harmonic phonons in HSE06 (as a correction to r2SCAN's) predicts that Al₃InN₄ (#31) has a lowest ω_opt(Γ) from HSE06 (< 0 if imaginary) of 128 cm⁻¹, a highest zone-centre mode wavenumber from HSE06 neglecting LO/TO splitting of 774 cm⁻¹, a lowest phonon frequency at cell-doubling wavevectors (HSE06, negative if imaginary) of 98 cm⁻¹, a largest imaginary phonon frequency (HSE06, given as negative, 0 if none) of 0 cm⁻¹, an upper limit of the phonon spectrum calculated with HSE06 of 863 cm⁻¹ and a mean phonon wavenumber at the HSE06 level of 482 cm⁻¹.